Computed values

PET-OMat-S (machine-learned potential) run on Ru7Pt (space group P4/mmm, no. 123) finished: lowest optical phonon frequency at Γ (imaginary shown as negative) = -206.4 cm^-1
RPBE run on smithsonite (zinc carbonate) finished: lowest optical phonon frequency at Γ (imaginary shown as negative) = 147.1 cm^-1
LDA run on hexagonal diamond silicon (space group P63/mmc, no. 194), -0.5% (10-10) biaxial strain finished: lowest optical phonon frequency at Γ (imaginary shown as negative) = 96.03 cm^-1
PET-OMat-S (machine-learned potential) run on TaNb3As2P2 (space group Cm, no. 8), -1.6% uniaxial strain parallel to [010] finished: lowest optical phonon frequency at Γ (imaginary shown as negative) = 120.2 cm^-1
PET-MAD-S 1.6 (machine-learned potential) run on YSc2In2N5 (space group R3m, no. 160) finished: lowest optical phonon frequency at Γ (imaginary shown as negative) = 82.54 cm^-1
PET-MAD-S 1.6 (machine-learned potential) run on NaTlF4 (space group R-3m, no. 166) finished: lowest optical phonon frequency at Γ (imaginary shown as negative) = 103.8 cm^-1
PBE+D3(BJ) run on CuSnO2 (space group P4mm) finished: lowest optical phonon frequency at Γ (imaginary shown as negative) = 147.5 cm^-1
GGA-PBEsol run on GeSiO4 (space group Cmmm, no. 65), -1% (100) biaxial strain finished: lowest optical phonon frequency at Γ (imaginary shown as negative) = 175.4 cm^-1, orientationally averaged electronic relative permittivity εr,∞ = 3.826
LDA run on boron antimonide (space group P-6m2, no. 187) finished: lowest optical phonon frequency at Γ (imaginary shown as negative) = -177.4 cm^-1
LDA run on K2TaNbO6 (space group P4/mmm, no. 123), +4.5% uniaxial deformation along [100], cell otherwise fixed finished: lowest optical phonon frequency at Γ (imaginary shown as negative) = -328.8 cm^-1
MACE-MPA-0 (machine-learned potential) run on YAl3O6 (space group R3, no. 146) finished: lowest optical phonon frequency at Γ (imaginary shown as negative) = 160.4 cm^-1
EAM (force field) run on Fe3Pt5 (space group Pm, no. 6) finished: lowest optical phonon frequency at Γ (imaginary shown as negative) = 56.72 cm^-1
MACE-MPA-0+D3(BJ) (machine-learned potential) run on MgZn4Te5 (space group R3m, no. 160) finished: lowest optical phonon frequency at Γ (imaginary shown as negative) = 25.13 cm^-1
GGA-PBE run on AgAl (space group Pmmn, no. 59), -1.2% (010) biaxial strain finished: lowest optical phonon frequency at Γ (imaginary shown as negative) = 90.22 cm^-1
LDA run on CdZnS2 (space group P3m1, no. 156) finished: lowest optical phonon frequency at Γ (imaginary shown as negative) = 52.55 cm^-1
r²SCAN run on MgS (space group F-43m), +1.5% uniaxial strain along [111] finished: lowest optical phonon frequency at Γ (imaginary shown as negative) = 331.9 cm^-1